DFT results

According to RPBE, diffusion of the pair of substitutional Si and a vacancy on Al sites along the coincidence interface of Al3Sc(111) with Ti-terminated TiN(111) (periodic interface cell with 1:4 surface cells, 0° between the lattices, TiN strain -3.4% × -3.4%) (remark: the same calculation in r2SCAN missed its lab check; an idealized interface) has a point-defect segregation energy from bulk Al3Sc (negative if exothermic) of -0.24 eV.
At the r²SCAN level, diffusion of the pair of substitutional Ta and a vacancy on Al sites along the Σ5 (210)[001] symmetric tilt grain boundary in L12 Al3Sc (remark: not checked against measurements) shows a point-defect segregation energy from bulk Al3Sc (negative if exothermic) of -1.32 eV.